DFT results

At the r2SCAN level, HfMo2N6W3 (P-3m1, No. 164) (at 8 gigapascals) shows an electronic density of states near the Fermi level (within about 0.4 eV) of 0.364 states/eV per atom.
According to r2SCAN+D3(BJ), Re4S4SeTe3 (Pm, No. 6) has an electronic density of states near the Fermi level (within about 0.4 eV) of 0.270 states/eV per atom.